DFT results

CuI(110), reaction Cu* + I* + CO(g) → Cu vacancy + CuI(CO)(g) at a top Cu atom (originally bonded to 3 I), 1.52 nm² cell
functional: ωB97M-V//r2SCAN+rVV10
remark: not checked against measurements; includes a rearrangement of the surface; the vacancy's form may be peculiar to r2SCAN+rVV10
overall reaction energy per atom removed: 2.51 eV

Ge-O hydrolysis step in acidic wet etching of GeO$_2$ (modeled by the Ge(OH)F$_2$-OGe(OH)$_3$ cluster) with aqueous H$_3$O⁺, 3 added explicit waters, c(etchant) = 1 mol/L, along the associative path
functional: LC-ωPBE-D3(BJ)/SMD//B3LYP-D4
remark: this method missed its lab check; in ωB97M-V/SMD it lies below a neighboring minimum, so is no barrier from that side; probably too high, as the hydronium must stay beside the bond
Gibbs energy of the third transition state relative to the separated reactants (H transfer, 25 °C): 21.0 kJ/mol

CH$_3$CH$_2$CH$_2$CH$_3$(a) → CH$_3$CH$_2$CH$_2$CH$_2$(a) + H(a) on the Mo(110) facet
functional: harmonic transition-state theory on rev-vdW-DF2
remark: this method missed its lab check on barriers
log10 of the forward rate constant in s⁻¹ (200 °C): 6.0
log10 of the forward rate constant in s⁻¹ (300 °C): 7.1
log10 of the forward rate constant in s⁻¹ (400 °C): 7.8
log10 of the backward rate constant in s⁻¹ (300 °C, per site at unit coverages): 0.8
log10 of the reaction probability per collision from the gas (300 °C): -4.3

gallium nitride (GaN), rhodium incorporated on the gallium sublattice ($\mathrm{Rh_{Ga}}$), M$_{tot}$ = 0 μ_B at q = +2, M$_{tot}$ = 1 μ_B at q = +1
functional: DD-r2SCAN
transition level above valence band (+2/+1): 1.03 eV
transition level below conduction band (+2/+1): 2.66 eV

amorphous Si$_3$N$_4$ (NH$_2$: 4.3 nm⁻², NH: 4.3 nm⁻²), I atom (bonded to Si) of intact adsorbed SiH2I2, coverage 0.86 × 10¹⁴ cm⁻²
functional: r2SCAN ΔSCF on r2SCAN+rVV10 geometries
remark: not checked against measurements; one small patch, and a learned potential made the glass; the surface is metastable, as it has a lower form; partly dissociated, with a bond stretched by over 18%
core-level I 3d5/2 binding-energy shift (relative to I bonded to Si in gaseous SiH2I2): -2.71 eV
initial-state part of the I 3d5/2 shift (relative to I bonded to Si in gaseous SiH2I2): -1.66 eV
final-state (screening) part of the I 3d5/2 shift (relative to I bonded to Si in gaseous SiH2I2): -1.05 eV

wurtzite AlN with Si on 6.25% of the cation sites and compensating vacancies on 2.08% of the cation sites, (0001) film at -1% biaxial strain, one quasi-random Al44Si3N48 cell
functional: DFT-LDA
remark: not checked against measurements
static permittivity perpendicular to c (at fixed strain): 8.11
static permittivity along c (at fixed strain): 9.54

α-cristobalite SiO2(101) with 4.9 F per nm², etch step (*O)SiF3 + HF(g) + HF(g) → *OH + HF(g) + SiF4(g) (HF breaking the last Si-O back bond, with a second HF as the proton's relay; once the site has reacted with 2 HF), 1.63 nm² cell
functional: HSE06-D3(BJ)//r2SCAN+rVV10 with a CCSD(T) cluster correction
remark: not checked against measurements; a lower adsorbed state, with the proton already passed, may exist
co-adsorption energy of both molecules before reaction (negative if bound): -0.80 eV

SiO$_2$ layer on the 4H-SiC(1-100) surface, Si atom (bonded to 1 F at 1.59 Å and 3 C at 1.86 to 1.87 Å; bonded to the added F; 0.3 Å into the 4H-SiC from the interface) at a Si dangling bond (backed by three C) with added F (charge 0; 0.5 Å into the amorphous SiO2 from the interface) in a stack
functional: PBEsol ΔSCF on HSE06 geometries
remark: atoms' shifts narrowly missed their lab check; one small model of the interface; the frozen core made Si's shifts 12% too large in test molecules
core-level Si 2p binding-energy shift (relative to the same atom without the defect): 0.82 eV
initial-state part of the Si 2p shift (relative to the same atom without the defect): 0.66 eV
final-state (screening) part of the Si 2p shift (relative to the same atom without the defect): 0.16 eV

amorphous InGaZnO4 (cooled at 270 K/ps), Ga atom (neighbours O at 1.85, 1.91, 1.96 and 2.06 Å; H at 1.67 Å; nearest metal Zn at 3.05 Å; 1.67 Å from the defect) at interstitial H (charge -1; as H on metal; nearest metals Ga at 1.7 Å, In at 2.3 Å, Ga at 2.5 Å, Ga at 2.6 Å and Zn at 3.1 Å)
functional: r2SCAN meta-GGA
remark: such values missed their lab check; a learned potential made the glass; usually not the lowest form at this charge; the sign means little, as η is near 1
quadrupole coupling C_Q of ⁷¹Ga: 11.2 MHz
field-gradient asymmetry η: 0.95

shorted FeCAP made of (001)-oriented Pca21 ZrO$_2$ and Cu(111) electrodes, 8-cation-layer monodomain film, abrupt interfaces, face-centered cubic copper strained to match, cubic fluorite as the polarization reference
functional: PBEsol with a finer k-mesh on r2SCAN+rVV10 geometries
remark: the same calculation in r2SCAN+rVV10 missed its lab check; includes any change in the interface's bonding
change in the electron barrier on polarization switching (pointing away from the electrode minus toward it): -0.29 eV

reaction CH2NH* → CH2* + NH* on Si/Ti-terminated C54-TiSi2(131) (axes a < b < c)
functional: RPBE//rev-vdW-DF2
remark: not checked against measurements
reaction energy (each species adsorbed separately): -0.91 eV

WC [P-6m2], free-standing 1.75 nm thick (11-20) film, 12 atomic layers, 300 K, current along [0001]
functional: RPBE on rescaled r2SCAN geometries
remark: not checked against measurements; functionals differ widely on its moments; another spin state competes
ballistic conductance per width (Fermi level shifted by -0.2 eV): 6.56 G₀/nm
ballistic conductance per width (Fermi level shifted by -0.1 eV): 6.95 G₀/nm
ballistic conductance per width (Fermi level shifted by +0.1 eV): 10.0 G₀/nm
ballistic conductance per width (Fermi level shifted by +0.2 eV): 10.3 G₀/nm

gallium arsenide (GaAs), oxygen at an interstitial site ($\mathrm{O_{i}}$), charge 0, C1 symmetry, local vibrational mode: the 2nd highest of 2
functional: RPBE at r2SCAN's lattice
harmonic wavenumber (64-site cell, one k-point): 421 cm-1

Ga atom inserted into amorphous Si$_3$N$_4$, q = +3, midgap Fermi level, mean over the most stable site in each supercell
functional: r2SCAN meta-GGA
remark: not checked against measurements; a learned potential made the glass; the guest binds to a flaw of the glass in some cells
solution energy (against bulk Ga): 3.14 eV
solution energy (against a free Ga atom): 0.30 eV

reaction Mo(N(CH3)2)2* → Mo(CH3NCH2)(N(CH3)2)* + H* on Si-terminated Mo3Si(110)
functional: rev-vdW-DF2
remark: this method puts whole depositions too far uphill
reaction energy (each species adsorbed separately): 0.15 eV

hydrogen interstitial (H_i) in amorphous In-Zn oxide with In:Zn = 1:5, structure 2, 150 atoms per cell, E$_F$ = E$_C$, μ = ½E(H$_2$)
functional: HSE06 (relaxed in HSE06)
remark: a learned potential made the glass; the activation energy is too high, to judge by measurements
lowest formation energy plus long-range migration barrier (charge +1): 0.03 eV

bare Cu(111) surface, reaction Hf(NEtMe)4 → C12H31HfN4* + H* (by C-H scission; Hf(NEtMe)4 = tetrakis(ethylmethylamido)hafnium) at a full inhibitor layer of acetic acid (bound by AcOH → C2H3O2* + ½ H2; 6.7 per nm²), 10 Pa gas pressure, 1.48 nm² cell
functional: transition-state theory on optB88-vdW//r2SCAN+rVV10
remark: not checked against measurements; a product has no bond to the surface, and might desorb; the inhibitors move aside, over an unknown barrier; with estimated vibrations
log10 of the reverse rate constant in s⁻¹ (250 °C): 4.5

TiC/AlN/TiC stack in short circuit ((0001)-oriented wurtzite film, C-terminated (111) electrodes), 8 cation layers, mismatch taken up by straining the rock-salt TiC, abrupt interfaces, no domain walls
functional: PBEsol with a finer k-mesh on r2SCAN+rVV10 geometries
remark: the same calculation in HSE06 missed its lab check
electron barrier (interface that the polarization points away from): 1.04 eV
electron barrier (interface that the polarization points toward): 3.44 eV
hole barrier (interface that the polarization points away from): 3.25 eV
hole barrier (interface that the polarization points toward): 0.85 eV

breaking of the Ge-H bond by aqueous OH⁻ in germanium modeled as the cluster GeH(GeH$_3$)(OH)-H, 3 added explicit waters, c(etchant) = 1 mol/L, along the associative path
functional: LC-ωPBE-D3(BJ)/SMD//B3LYP-D4
remark: this method missed its lab check
Gibbs energy of the reactant complex relative to the separated reactants (25 °C): 18.5 kJ/mol
Gibbs energy of the first transition state relative to the separated reactants (Ge-O forms and H transfer, 25 °C): 43.6 kJ/mol
Gibbs energy of the first intermediate relative to the separated reactants (adduct, 25 °C): 38.3 kJ/mol
Gibbs energy of the second transition state relative to the separated reactants (Ge-H breaks, 25 °C): 115.9 kJ/mol
Gibbs energy of the second intermediate relative to the separated reactants (with the bond broken and a new group on the center, 25 °C): 96.2 kJ/mol
Gibbs energy of the third transition state relative to the separated reactants (H transfer, 25 °C): 101.0 kJ/mol

the gas-phase dissociation GaCl2(OH) → GaCl(OH) + Cl
functional: B2GP-PLYP-D3(BJ)//ωB97X-D3(BJ)
remark: not checked against measurements
bond dissociation energy at 0 K: 4.17 eV

Cl-terminated Si(001)-(2×1) with rebonded SB steps, reaction GeH4(g) + Cl* → H* + GeH3Cl(g) (exchange with a surface group; the two bonds swap partners) at a surface Si atom that is rebonded to a step, surface cell area 4.73 nm²
functional: transition-state theory on ωB97M-V//r2SCAN+rVV10 with a CCSD(T) cluster correction
remark: not checked against measurements
log10 of the rate of crossing the barrier in s⁻¹ (from the gas at 1 Torr, per free site, 400 °C): -9.0
log10 of the rate of crossing the barrier in s⁻¹ (from the gas at 1 Torr, per free site, 600 °C): -6.2
log10 of the rate of crossing the barrier in s⁻¹ (from the gas at 1 Torr, per free site, 800 °C): -4.4
log10 of the rate of crossing the barrier in s⁻¹ (from the gas at 1 Torr, per free site, 1000 °C): -3.2
log10 of the rate constant of crossing the barrier in s⁻¹ (from the adsorbed state, 400 °C): -1.7
log10 of the rate constant of crossing the barrier in s⁻¹ (from the adsorbed state, 600 °C): 1.5

4H-SiC (P63mc) with Ga on 2.78% of the C sites (1.3×10²¹ cm⁻³), periodic array of neutral dopants, site beside 4 Si (hexagonal), at the undoped r2SCAN lattice, site symmetry 3m, no spin-orbit coupling
functional: r2SCAN meta-GGA
remark: not checked against measurements; another form is close in energy, and other methods may prefer it
band velocity relative to the undoped band's (corrected for the array's band folding, valence band, at the level that one hole per dopant would reach): 0.92
spectral weight kept by the unfolded band (valence band, at the level that one hole per dopant would reach): 73 %
share of the band on Ga (valence band, at the level that one hole per dopant would reach): 0.7 %
share of the band on the replaced atom before doping (valence band, at the level that one hole per dopant would reach): 2.1 %

monoclinic ZrO2 [P21/c], interstitial Au
functional: HSE06 hybrid DFT
remark: a lower state may be missing; spin-orbit coupling matters here, and is left out; the carriers may be the host's own; less sure for a partly filled d or f shell; the host's gap may be too narrow; this method missed its lab check
transition level above valence band (+3/+1): 2.26 eV
transition level below conduction band (+3/+1): 3.01 eV
transition level above valence band (+1/-1): 3.79 eV
transition level below conduction band (+1/-1): 1.48 eV

NHN(a) → N$_2$(a) + H(a) on the Rh(211) facet
functional: r2SCAN+rVV10//rev-vdW-DF2
remark: not checked against measurements; the slab's lower magnetic state isn't used
reaction energy (each species adsorbed separately): -0.55 eV